First-principles data

formula & symmetry & system & theory & remark & result \\
\hline
HfZrO4 & P-1 & Sr on Hf's site, an ordered alloy & r2SCAN meta-GGA & this charge state isn't settled & r_min(Sr–O), charge state q = +2 2.31 Å; Sr dopant offset from the lattice site at q = +2 0.79 Å \\
zircon-type HfSiO4 & - & strontium at the hafnium position & HSE06 hybrid DFT & - & r_min(Sr–O), charge state q = 0 2.25 Å; Sr dopant offset from the lattice site at q = 0 0.21 Å; r_min(Sr–O), charge state q = -2 2.29 Å; Sr dopant offset from the lattice site at q = -2 0.00 Å \\